Computed values

Compound & Symmetry & System & Method & Remark & Result \\
\hline
the reactant complex of the gas-phase addition MoO2I2 + H2O → MoO(OH)2I2 & - & singlet & r2SCAN-D4//ωB97X-D3(BJ) & not checked against measurements & H − H(separated reactants) at 298 K -27.6 kJ mol⁻¹ \\
breaking of the In-O bond in a cluster model of In$_2$O$_3$, In(OH)$_2$(H$_2$O)-OIn(OH)$_2$(H$_2$O), on reaction with OH⁻ in the aqueous phase & - & 1 M etchant, +3 explicit H2O, hydrolytic cleavage & r2SCAN-D4/SMD//B3LYP-D4 & this method missed its lab check; the metal has fewer neighbors than in many solids, so may react far more easily than its film; the metal may hold too few waters; ωB97M-V's barriers on metals are below measured ones; forms with a further bridge, which can be much lower, were left out & overall free-energy barrier ΔG‡ (25 °C, largest climb from the reactants or any earlier minimum) 26.4 kJ mol⁻¹; log10(k$_{Eyring}$/s⁻¹) per bond at 25 °C with 1 mol/L etchant 8.2 \\
gas-phase reaction NH2Br → NHBr + H & - & - & CCSD(T)//PBE0-D3(BJ) & not checked against measurements & enthalpy of bond dissociation at 298 K 390.4 kJ mol⁻¹ \\
β-Si3N4 & P63/m & P on Si's site, charge +1, atom: Si with 4 N at 1.72 to 1.79 Å, 2.9 Å from the defect & HSE06 ΔSCF on r2SCAN geometries & such values missed their lab check; the frozen core may make Si's shifts 10 to 20% too large & Si 2p binding energy shift with respect to the pristine bulk 0.72 eV \\
amorphous SiO$_2$ surface with 4.1 F atoms per nm² & - & reaction RuO4 → RuO4* (with its Ru=O added across a bond of the surface's Si, which opens), surface cell area 1.45 nm² & r2SCAN+rVV10 & this method missed its lab check on barriers; a higher saddle may lie on the way; an unconfirmed saddle; one patch of a glass that a learned potential made; the slab has a lower form & activation barrier relative to the adsorbed state 1.03 eV; transition-state level, with the zero of energy at the separated reactants 0.52 eV \\
CH$_3$CC(ads) on CoAl(110) with Al/Co termination & - & - & rev-vdW-DF2 & - & minimum adsorbate–surface C–Co distance 1.81 Å; minimum adsorbate–surface C–Al distance 2.19 Å; maximum C–C bond distance in the adsorbate 1.48 Å; C-H bond length of the adsorbed species 1.10 Å \\
free-standing ZrO$_2$ slab (parent phase: non-polar orthorhombic Pbcn, orientation: (111), cation layers: 8) & - & orientation given in the axes of a 5.0 × 5.6 × 5.2 Å cell, both faces clean & r2SCAN+rVV10 & this method missed its lab check; the Pbcn crystal isn't quite a minimum; it may have no barrier to the lower form; only metastable & expansion (+) or contraction (−) of the 1–2 cation layer spacing relative to bulk (numbering starts at the outermost layer, both faces averaged) 0.4 %; expansion (+) or contraction (−) of the 2–3 cation layer spacing relative to bulk (numbering starts at the outermost layer, both faces averaged) 0.4 %; expansion (+) or contraction (−) of the 3–4 cation layer spacing relative to bulk (numbering starts at the outermost layer, both faces averaged) 0.2 %; expansion (+) or contraction (−) of the 4–5 cation layer spacing relative to bulk (numbering starts at the outermost layer, both faces averaged) 0.2 % \\
the second transition state in the aqueous cleavage of the Hf-O bond of Hf(OH)3-OZr(OH)3 (a cluster model of doped or mixed HfO2) by H3PO4 & - & 3 further explicit waters, etchant at 1 mol/L, a path on which the metal first binds the new group; at this point: H transfer & B3LYP-D4/C-PCM & - & d(Hf–O) for the bond to the leaving group 2.162 Å; absolute value of the imaginary frequency 933 cm-1 \\
V_O defect in amorphous InGaZnO$_4$ & - & simulation cell of 168 atoms, sample ID 8, Fermi level at the conduction band bottom, energies vs. ½O$_2$ & r2SCAN & a learned potential made the glass; not checked against measurements & min. E$_f$ over sites (charge state 0) 2.73 eV \\
CH$_2$ on clean monoclinic HfO$_2$(-111) & - & non-dissociative adsorption, θ = 0.76 nm⁻² & HSE06-D3//r2SCAN+rVV10 & not checked against measurements; a bond of the surface opens & electronic adsorption energy ΔE$_{ads}$, exothermic negative -3.26 eV \\
amorphous multicomponent oxide with In, Ga and Zn cations in a mole ratio of 1:1:4 & - & O vacancy holding two H (charge +1; as two H on metals; the missing O was bonded to 2 In and 2 Zn; nearest metals Zn at 2.0 Å, In at 2.0 Å, Zn at 2.2 Å, In at 2.9 Å and Ga at 3.0 Å) & LAK on r2SCAN geometries & not checked against measurements; a learned potential made the glass; the structure isn't a minimum in HSE06; this form is never the stable one in HSE06 & rms EPR linewidth ΔB$_{rms}$ (whole pattern, In, Ga and H hyperfine structure) 16.7 mT; square root of the second central moment of the full EPR spectrum due to In, Ga and H hyperfine interactions without the nucleus contributing most 10.7 mT; unpaired-spin participation ratio relative to the cell size (about 160 atoms) 0.050 \\
reaction CH$_3$CO* + O* → CH$_2$CO* + OH* on the Mo(110) surface & - & - & harmonic transition-state theory on optB88-vdW//rev-vdW-DF2 & the same calculation in rev-vdW-DF2 missed its lab check on barriers & log10 of the forward rate coefficient in s⁻¹ per surface site at 200 °C, for unit coverages of the reactants -2.3; log10 of the forward rate coefficient in s⁻¹ per surface site at 300 °C, for unit coverages of the reactants 0.3; log10 of the forward rate coefficient in s⁻¹ per surface site at 400 °C, for unit coverages of the reactants 2.0; 300 °C reverse rate constant per site at unit coverages, log10(k/s⁻¹) 8.7 \\
SiF$_4$* → SiF$_3$* + F* on the Si-terminated (10-11) surface of hexagonal MoSi$_2$ & - & - & harmonic transition-state theory on rev-vdW-DF2 & this method missed its lab check on barriers & lg(k$_{fwd}$/s⁻¹) at 200 °C 1.9; lg(k$_{fwd}$/s⁻¹) at 300 °C 3.6; lg(k$_{fwd}$/s⁻¹) at 400 °C 4.8; 300 °C reverse rate constant per site at unit coverages, log10(k/s⁻¹) 1.6; log10 of the reactive sticking coefficient at 300 °C -9.6 \\
bare anatase TiO$_2$(101) & - & reaction Ti(acac)2* + Hacac(g) → Ti(acac)3* + H* (on O) at a top Ti atom (originally bonded to 5 O), 1.55 nm² supercell & HSE06-D3(BJ)//r2SCAN+rVV10 & not checked against measurements; a state may be metastable; crowded by its periodic images & reaction energy of ligand uptake -0.57 eV \\
bare Pt(111) & - & MoO2Cl2 adsorbed on a full inhibitor layer of ethanol (bound by EtOH → C2H5O* + ½ H2; 4.2 per nm²), less one molecule per cell,, 1.67 nm² cell, gas at 10 Pa & transition-state theory on rev-vdW-DF2//r2SCAN+rVV10 & not checked against measurements; with estimated vibrations & lg θ$_{eq}$ for molecular adsorption at 400 °C, with no reactions considered -8.1 \\
near-interface W_Ga in a-SiO$_2$/a-InGaZnO$_4$ (model 2) & - & distance from interface 1 into the amorphous InGaZnO$_4$: 2.5 Å & HSE06 & one site in one model; one charge is only metastable; the glass itself may hold the carrier; includes a wider rearrangement of the stack; this method missed its lab check & +3/+2 trap level above the valence band edge of amorphous InGaZnO$_4$ 2.96 eV \\
coincidence interface of tetragonal WSi2(110) with Si-terminated 3C-SiC(111) & - & 4:9 surface unit cells, twist angle 0.2°, in-plane strain in SiC of -1.7% and -2.5% & r2SCAN+rVV10 & not checked against measurements; an idealized interface & W$_{cl}$ inside WSi$_2$ (interfacial WSi$_2$ layer stays attached) 4.54 J/m^2 \\
the aqueous reaction SiF2(OSiH3)2 + H2SO4 → SiF2(OSiH3)(OS(O)2(OH)) + SiH3(OH) & - & undissociated molecules at 1 mol/L in pure water, no explicit solvent & PBE0-D3(BJ)/SMD//B3LYP-D4 & checked against only a few measurements & reaction free energy at 25 °C 42.8 kJ mol⁻¹ \\
B1 MgO with 1 substitutional Be on the Mg sublattice per 16-formula-unit supercell & - & (001) epitaxial film at a biaxial misfit strain of 0%, R3m phase, pseudocubic axes chosen so that a ≤ b & LDA & not checked against measurements & lattice constant a 4.146 Å; b lattice parameter 4.146 Å; lattice parameter c 4.146 Å; cell volume per formula unit 17.82 Å^3; maximum deviation of the cell angles from 90° 0.2 deg \\
reaction CH$_3$C(O)O* + O* → CH$_2$C(O)O* + OH* on the Ru(10-11) surface & - & - & optB88-vdW//rev-vdW-DF2 & not checked against measurements & ΔE$_{rxn}$ (species adsorbed separately) 0.56 eV \\
substitutional S on the Al site at the Al$_3$Sc(111)/Ru(0001) coincidence interface & - & substitutional Al site, distance to interface 1.5 Å, area per solute atom 0.87 nm², surface unit cell ratio 3:13, rotation angle 16.1°, Ru strain 2.7% and 2.7% & r2SCAN & not checked against measurements; an idealized interface, with no sites tried inside the Ru; the two sides sheared, so it depends on the coverage & ΔE$_{seg}$ from a substitutional site in bulk Al$_3$Sc (negative = attractive) -1.03 eV \\
polar o-phase (Pca21) Hf$_{0.5}$Zr$_{0.5}$O$_2$ (111) layer between two grounded V-terminated VN (111) contacts & - & 6 cation planes thick, ordered alloy, rock-salt VN strained to fit the film, abrupt single-domain model, polarization counted from cubic fluorite, at the interface that the polarization points away from & r2SCAN+rVV10 & not checked against measurements; the electrode is strained by up to 6.9%; an electrode reconstructed & areal density of contacts between oxygen in the film and vanadium in the electrode 22.1 per nm²; minimum distance between O in the film and V in the electrode 2.07 Å; average contact length d$_{avg}$ from oxygen in the film to vanadium in the electrode 2.17 Å; areal density of contacts between hafnium in the film and vanadium in the electrode 17.7 per nm²; minimum distance between Hf in the film and V in the electrode 2.77 Å; average contact length d$_{avg}$ from hafnium in the film to vanadium in the electrode 3.30 Å \\
cubic O$_3$Y$_2$ & Ia-3, cubic & As$_{O}$ center & DD-RSH-CAM & an unsure finite-size correction; the host's gap may be too wide; this method missed its lab check & (5+/3+) thermodynamic transition level above the valence band edge 3.13 eV; (5+/3+) thermodynamic transition level below the conduction band edge 3.95 eV \\
reaction Co(iPr-dad)2(g) + Si2H6(g) → CoSi2(s) + 8/3 CH3CCH(g) + 2 CH3CN(g) + C2H4(g) + 2 HCN(g) + 23/3 H2(g) & - & iPr-dad: 1,4-diisopropyl-1,4-diazabutadiene & ωB97M(2) with measured sublimation enthalpies and rev-vdW-DF2's formation energy of the solid & the same calculation in ωB97M-V missed its lab check & 298 K reaction enthalpy 8.41 eV \\
RhF$_5$(ads) on RhAl(110) with Al/Rh termination & - & - & r2SCAN+rVV10//rev-vdW-DF2 & the same calculation in rev-vdW-DF2 missed its lab check on binding energies & harmonic Gibbs free energy of adsorption at 10 Pa and 200 °C -6.59 eV; harmonic Gibbs free energy of adsorption at 10 Pa and 300 °C -6.34 eV; harmonic Gibbs free energy of adsorption at 10 Pa and 400 °C -6.09 eV \\
Cu2O(100) with 5.6 bridging OH per nm² (a model of copper's native oxide) & - & reaction [C4H9S]* + HfCl4 → Cl* + [C4H9S]HfCl3 at a full inhibitor layer of butanethiol (bound by BuSH + OH* → C4H9S* + H2O; 5.6 per nm²), less one molecule per cell,, 1.43 nm² cell & optB88-vdW//r2SCAN+rVV10 & not checked against measurements & reaction energy to the fully separated products, referenced to the separated reactants 1.44 eV \\
substitutional B (Si site) at the (110) twin boundary of NiSi in the MnP structure & - & boundary loaded with 1.47 solute atoms per nm² & RPBE & not checked against measurements & segregation energy from the same sort of site in bulk NiSi (negative if bound) at the most stable site -0.33 eV \\
oxygen vacancy in amorphous indium–gallium oxide (In:Ga atomic ratio 1:5) & - & mean over samples & HSE06 (relaxed in HSE06) & a learned potential made the glass; not checked against measurements & long-range migration barrier from the lowest-energy site, charge state +2 1.57 eV \\
Mo at the Σ11 (113)[1-10] symmetric tilt grain boundary in fcc Cu & - & substitutional at Cu site, 3.14 solute atoms/nm² & LDA + Landauer transport & the same calculation in r2SCAN missed its lab check on pure metals' clean boundaries; what a magnetic solute adds depends strongly on the functional; the functionals differ on the solute's moment; may not be converged; its magnetic state is unsure & excess specific resistance relative to the clean boundary 0.893 fΩ m²; specific resistance (resistance × area) 0.956 fΩ m²; average reflection probability R 52.1 %; area-normalised Landauer conductance, G/A 0.5445 ×10¹⁵ S/m² \\
CH2F2 adsorbed on hydroxylated α-Al2O3(0001), with 15.3 bridging OH per nm² & - & coverage 0.73 per nm², intact & r2SCAN+rVV10 & - & minimum non-bonding separation of adsorbate F from surface H 2.21 Å; largest adsorption-induced change in C-F bond length 0.016 Å; largest adsorption-induced change in C-H bond length -0.003 Å \\
gaseous AlMe(NH3)⁺ & - & doublet, cation of: ammine(methyl)aluminium & ωB97X-D3(BJ) & - & energy of zero-point vibrations 2.021 eV \\
solute C$_3$H$_4$O$_4$ in liquid H2O & - & singlet, protonated at carboxyl O ×2; ligand, in any protonation state: malonate & ωB97M-V/SMD//B3LYP-D4 with no outer waters & - & HOMO eigenvalue -10.992 eV; orbital energy of the possibly diffuse LUMO 0.852 eV; implicit solvation energy -56.5 kJ mol⁻¹; dipole moment 4.01 D \\